Simulation summary

Compound, Symmetry, Method, Result
Cs2Rb2IBr3, Cm, DFT (r2SCAN), mean interatomic distance between bromine and its 6 nearest neighbouring atoms 3.594 angstrom; mean interatomic distance between iodine and its 6 nearest neighbouring atoms 3.717 angstrom
Rb6Cl2I3Br, C2, DFT (r2SCAN), mean interatomic distance between bromine and its 6 nearest neighbouring atoms 3.505 angstrom; mean interatomic distance between iodine and its 6 nearest neighbouring atoms 3.630 angstrom
FrTlIBr, P2/m, DFT (r2SCAN), mean interatomic distance between bromine and its 6 nearest neighbouring atoms 3.653 angstrom; mean interatomic distance between iodine and its 6 nearest neighbouring atoms 3.656 angstrom
KNa2TlBr4, P2/m, hybrid DFT (HSE06), mean interatomic distance between bromine and its 6 nearest neighbouring atoms 3.184 angstrom
Na2In3Br4Cl, C2/m, DFT (r2SCAN), mean interatomic distance between bromine and its 6 nearest neighbouring atoms 3.195 angstrom; mean interatomic distance between chlorine and its 6 nearest neighbouring atoms 3.049 angstrom
Cs4AuIBrCl, P2/m, DFT (r2SCAN), mean interatomic distance between bromine and its 6 nearest neighbouring atoms 3.674 angstrom; mean interatomic distance between iodine and its 6 nearest neighbouring atoms 3.819 angstrom
CsRb2InBr2Cl2, P2/m, DFT (r2SCAN), mean interatomic distance between bromine and its 6 nearest neighbouring atoms 3.417 angstrom; mean interatomic distance between chlorine and its 6 nearest neighbouring atoms 3.416 angstrom
Na4Ag2BrCl5, Cmmm, DFT (r2SCAN), mean interatomic distance between bromine and its 6 nearest neighbouring atoms 2.844 angstrom
Ca4PBiBr2, P2/m, hybrid DFT (HSE06), mean interatomic distance between bromine and its 6 nearest neighbouring atoms 3.294 angstrom
Na2In3Br2Cl3, Cm, DFT (r2SCAN), mean interatomic distance between bromine and its 6 nearest neighbouring atoms 3.120 angstrom; mean interatomic distance between chlorine and its 6 nearest neighbouring atoms 3.110 angstrom
Cs2KInBr4, P2/m, DFT (r2SCAN), mean interatomic distance between bromine and its 6 nearest neighbouring atoms 3.486 angstrom